Computed values

crystal	space group	case	method	result
BaSr	P-3m1	(10-10) surface, 3.7 Å film	r²SCAN	mean NN distance 4.330 angstrom; z_max − z_min of the slab's atomic positions 2.087 angstrom; shortest interatomic contact 4.253 angstrom
In5Zr2Mg	Pbam	substitutional cadmium impurity at the indium site (site 2 of 3), substituted fraction x = 1/20	r²SCAN	substitutional energy -0.15 eV
BaCa2Zn11	Immm	-	r²SCAN	DOS near E_F (about ±0.4 eV) 0.329 states/eV per atom; Hill shear modulus 26.42 GPa; Hill-averaged Young's modulus 68.80 GPa; highest phonon frequency at q = 0 for the cell used in the calculation 225.5 1/cm; Poisson's ratio (Voigt–Reuss–Hill average) 0.302; longitudinal sound velocity v_l (polycrystalline) 3.983 km/s
HfNiP	Pnma	(010) surface, 5.5 Å film	PBEsol+DMFT	largest long-lived d-shell local moment in the paramagnetic state 0.053 μB; largest instantaneous d-electron local moment 1.018 μB; mass enhancement m*/m 1.082